First-principles data

Task: estimate the PBEsol with a finer k-mesh on r2SCAN+rVV10 geometries result for a shorted capacitor of polar (Pca21) Hf0.5Zr0.5O2 (001) between N-ended TiN(111) electrodes (8 cation planes thick, ordered alloy, rock-salt TiN strained to fit the film, abrupt single-domain model, polarization counted from cubic fluorite, with 1 O removed for each outermost cation at its top interface, polarized away from the top interface) (remark: not checked against measurements; an electrode reconstructed in the reference capacitor; includes any change in the interface's reconstruction).
Answer: energy of the oxygen-poor interface relative to the stoichiometric one (uncorrected, chemical potential set by O2 at 0 K) 1.12 eV per O removed

Q: What does LDA on r2SCAN+rVV10 geometries give for a shorted capacitor of polar (Pca21) Hf0.5Zr0.5O2 (111) between Pt(111) electrodes (6 cation planes thick, ordered alloy, fcc Pt strained to fit the film, abrupt single-domain model, polarization counted from cubic fluorite, with 1/2 O removed for each outermost cation at its top interface, polarized away from the top interface) (remark: not checked against measurements; an electrode reconstructed in the reference capacitor; includes any change in the interface's reconstruction)?
A: The energy of the oxygen-poor interface relative to the stoichiometric one (uncorrected, chemical potential set by O2 at 0 K) is 2.71 eV per O removed.